Q: What does transition-state theory on HSE06-D3(BJ)//r2SCAN+rVV10 give for the reaction Ru(tmm)(CO)3 → Ru(tmm)(CO)2* + CO (Ru(tmm)(CO)3 = tricarbonyl(trimethylenemethane)ruthenium) at a full inhibitor layer of HCOOH (bound by HCOOH + OH* → CHO2* + H2O; 1.4 per nm²), less one molecule per cell, on methylated amorphous SiO2 (a model of SiOCH), with 2.8 Si-CH3 and 1.4 OH per nm² (1.45 nm² cell, gas at 10 Pa) (remark: not checked against measurements; an unconfirmed saddle; one patch of a glass that a learned potential made; the slab may have a lower form; with estimated vibrations)?
A: The Arrhenius parameter E_a for the rate constant from the adsorbed state at 250 °C is 1.79 eV, the log10 of the forward rate constant from the adsorbed state (s⁻¹) at 250 °C is -4.2, the log10 of the backward rate constant (s⁻¹) at 250 °C is 8.9 and the base-10 logarithm of the reactive sticking coefficient, 250 °C is -17.1.

Q: What does transition-state theory on rev-vdW-DF2//r2SCAN+rVV10 give for the reaction Si-H* + BuSH → Si-SBu* + H2 (BuSH = butanethiol) on (0001) face of 4H-SiC with a single hydrogen atom on every outermost silicon (0.98 nm² cell, gas at 10 Pa) (remark: this method missed its lab check on sticking probabilities; on the hexagonally stacked one of this polytype's two terraces)?
A: The Arrhenius parameter E_a for the rate constant from the adsorbed state at 250 °C is 2.04 eV, the log10 of the forward rate constant from the adsorbed state (s⁻¹) at 250 °C is -7.9, the log10 of the backward rate constant (s⁻¹) at 250 °C is -12.2 and the base-10 logarithm of the reactive sticking coefficient, 250 °C is -21.8.

Task: estimate the transition-state theory on optB88-vdW//r2SCAN+rVV10 result for the reaction Mo(CO)6 → Mo(CO)5* + CO at a full inhibitor layer of trichloro(propyl)silane (bound by Si(nPr)Cl3 + H* → SiC3H7Cl2* + HCl; 2.6 per nm²), less one molecule per cell, on amorphous Si3N4 film surface with NH2 and NH site densities of 4.3 and 4.3 nm⁻², respectively (1.16 nm² cell, gas at 10 Pa) (remark: not checked against measurements; its edge-sharing tetrahedra may be unusually reactive; one patch of a glass that a learned potential made; the slab has a lower form; with estimated vibrations).
Answer: Arrhenius parameter E_a for the rate constant from the adsorbed state at 250 °C 1.87 eV, log10 of the forward rate constant from the adsorbed state (s⁻¹) at 250 °C -5.7, log10 of the backward rate constant (s⁻¹) at 250 °C 6.6 and base-10 logarithm of the reactive sticking coefficient, 250 °C -16.8

Task: estimate the transition-state theory on HSE06-D3(BJ)//r2SCAN+rVV10 result for the reaction O-H* + MoCp2H2 → O-MoH2(C5H5)* + CpH (MoCp2H2 = bis(cyclopentadienyl)dihydridomolybdenum) on amorphous Al2O3 with 7.2×10¹⁴ OH/cm² (1.11 nm² cell, gas at 10 Pa) (remark: r2SCAN+rVV10 missed its lab check on sticking probabilities; one patch of a glass that a learned potential made; the slab has a lower form).
Answer: Arrhenius parameter E_a for the rate constant from the adsorbed state at 250 °C 1.75 eV, log10 of the forward rate constant from the adsorbed state (s⁻¹) at 250 °C -4.2, log10 of the backward rate constant (s⁻¹) at 250 °C 8.1 and base-10 logarithm of the reactive sticking coefficient, 250 °C -10.9

Q: What does transition-state theory on rev-vdW-DF2//r2SCAN+rVV10 give for the reaction Ru(dmbd)(CO)3 → Ru(dmbd)(CO)2* + CO* (Ru(dmbd)(CO)3 = tricarbonyl(2,3-dimethylbutadiene)ruthenium) at a full inhibitor layer of aniline (bound by aniline → C6H6N* + ½ H2; 4.5 per nm²) on pristine (100) surface of TiN (1.78 nm² cell, gas at 10 Pa) (remark: not checked against measurements; from a constrained structure, not a true saddle; its electronic state is in doubt; the inhibitors move aside, over an unknown barrier; with estimated vibrations)?
A: The Arrhenius parameter E_a for the rate constant from the adsorbed state at 250 °C is 4.21 eV, the log10 of the forward rate constant from the adsorbed state (s⁻¹) at 250 °C is -28.7 and the base-10 logarithm of the reactive sticking coefficient, 250 °C is -44.7.

Q: What does transition-state theory on rev-vdW-DF2//r2SCAN+rVV10 give for the reaction Ru(chd)(CO)3 → Ru(chd)(CO)2* + CO* (Ru(chd)(CO)3 = tricarbonyl(1,3-cyclohexadiene)ruthenium) at a full inhibitor layer of pyridine (bound by pyridine → pyridine*; 2.5 per nm²) on Ru (0001), bare (1.57 nm² cell, gas at 10 Pa) (remark: not checked against measurements; from a constrained structure, not a true saddle; the inhibitors move aside, over an unknown barrier; the rate leaves out the wait in a deeper state, so may be far too fast; the top may be a constrained point on the way into the layer; with estimated vibrations)?
A: The Arrhenius parameter E_a for the rate constant from the adsorbed state at 250 °C is 1.28 eV, the log10 of the forward rate constant from the adsorbed state (s⁻¹) at 250 °C is -1.7, the log10 of the backward rate constant (s⁻¹) at 250 °C is -13.8 and the base-10 logarithm of the reactive sticking coefficient, 250 °C is -15.4.

Q: What does transition-state theory on rev-vdW-DF2//r2SCAN+rVV10 give for the reaction O-H* + MoCl5 → O-MoCl4* + HCl at a full inhibitor layer of bis(dimethylamino)dimethylsilane (bound by SiMe2(NMe2)2 + H* → SiC4H12N* + C2H7N; 1.7 per nm²) on amorphous HfO2 with 6.7×10¹⁴ OH/cm² (1.19 nm² cell, gas at 10 Pa) (remark: not checked against measurements; from a constrained structure, not a true saddle; one patch of a glass that a learned potential made; with estimated vibrations)?
A: The Arrhenius parameter E_a for the rate constant from the adsorbed state at 400 °C is 0.26 eV, the log10 of the forward rate constant from the adsorbed state (s⁻¹) at 400 °C is 8.7 and the base-10 logarithm of the reactive sticking coefficient, 400 °C is -4.5.

Task: estimate the transition-state theory on rev-vdW-DF2//r2SCAN+rVV10 result for the reaction HfCl4 → HfCl3* + Cl* at a full inhibitor layer of 1,2,4-triazole (bound by triazole → C2H2N3* + ½ H2; 5.4 per nm²), less one molecule per cell, on Cu (111), bare (1.48 nm² cell, gas at 10 Pa) (remark: not checked against measurements; the inhibitors move aside, over an unknown barrier; with estimated vibrations).
Answer: Arrhenius parameter E_a for the rate constant from the adsorbed state at 250 °C 0.20 eV, log10 of the forward rate constant from the adsorbed state (s⁻¹) at 250 °C 11.2, log10 of the backward rate constant (s⁻¹) at 250 °C 11.3 and base-10 logarithm of the per-site forward rate in s⁻¹ at 250 °C, assuming no reverse reaction 4.1

Task: estimate the transition-state theory on optB88-vdW//r2SCAN+rVV10 result for the reaction Hf(NMe2)4 → C8H23HfN4* + H* (by C-H scission; Hf(NMe2)4 = tetrakis(dimethylamido)hafnium) at a full inhibitor layer of trimethoxy(propyl)silane (bound by Si(nPr)(OMe)3 → SiC5H13O2* + CH2O* + ½ H2; 2.0 per nm²), less one molecule per cell, on bare W(110) (1.48 nm² cell, gas at 10 Pa) (remark: not checked against measurements; the reference layer relaxed to a lower form; with estimated vibrations).
Answer: Arrhenius parameter E_a for the rate constant from the adsorbed state at 250 °C 0.46 eV, log10 of the forward rate constant from the adsorbed state (s⁻¹) at 250 °C 8.7, log10 of the backward rate constant (s⁻¹) at 250 °C 0.9 and base-10 logarithm of the reactive sticking coefficient, 250 °C 0.0

Task: estimate the transition-state theory on HSE06-D3(BJ)//r2SCAN+rVV10 result for the reaction O-H* + MoO2Cl2 → O-MoO2Cl* + HCl at a full inhibitor layer of trimethoxy(propyl)silane (bound by Si(nPr)(OMe)3 + H* → SiC5H13O2* + CH4O; 2.0 per nm²), less one molecule per cell, on amorphous TiO2 with 4.1×10¹⁴ OH/cm² (1.46 nm² cell, gas at 10 Pa) (remark: not checked against measurements; one patch of a glass that a learned potential made; with estimated vibrations).
Answer: Arrhenius parameter E_a for the rate constant from the adsorbed state at 400 °C 1.12 eV, log10 of the forward rate constant from the adsorbed state (s⁻¹) at 400 °C 4.5, log10 of the backward rate constant (s⁻¹) at 400 °C 9.4, k_B T² d ln k_des/dT for the gaseous product at 400 °C 0.39 eV, log10 k_des (k_des in s⁻¹) for the gaseous product at 400 °C 12.1 and base-10 logarithm of the reactive sticking coefficient, 400 °C -2.1

Q: What does transition-state theory on rev-vdW-DF2//r2SCAN+rVV10 give for the reaction Mo(NMe2)4 → C8H23MoN4* + H* (by C-H scission; Mo(NMe2)4 = tetrakis(dimethylamido)molybdenum) on Mo (110), bare (1.12 nm² cell, gas at 10 Pa) (remark: this method missed its lab check on sticking probabilities; other bonds change too; the adsorbed molecule has a nearly broken bond; with estimated vibrations)?
A: The Arrhenius parameter E_a for the rate constant from the adsorbed state at 250 °C is 0.30 eV and the log10 of the forward rate constant from the adsorbed state (s⁻¹) at 250 °C is 10.1.